| Formula | System | Theory | Remark | Result |
|---|---|---|---|---|
| low-density amorphous InGaZnO4 (4.75 g/cm³) | O atom (bonded to 2 Ga and 1 Zn at 1.89 to 1.98 Å), sample 2, generated by quenching, no defect introduced | HSE06 on r2SCAN geometries | such values missed their lab check; a learned potential made the glass | ¹⁷O C_Q -4.57 MHz |
| SiOCH, modeled as methylated amorphous SiO2 with 2.8 Si-CH3 and 1.4 OH per nm² | reaction [C4H6O2]H* + RuO4 → [C4H6O2]ORuO2(OH)* at a full inhibitor layer of butanoic acid (bound by nPrCOOH + OH* → C4H7O2* + H2O; 0.7 per nm²), 1.45 nm² surface unit cell, gas-phase pressure of 10 Pa | transition-state theory on HSE06-D3(BJ)//r2SCAN+rVV10 | not checked against measurements; its electronic state is in doubt; one patch of a glass that a learned potential made; the product can fall back, so it assumes a further step that takes 1 s; the slab may have a lower form; with estimated vibrations | log10 of net reaction events per site per second at 150 °C, disregarding competing reactions -5.3; log10 of net reaction events per site per second at 250 °C, disregarding competing reactions -4.1; log10 of net reaction events per site per second at 350 °C, disregarding competing reactions -3.3 |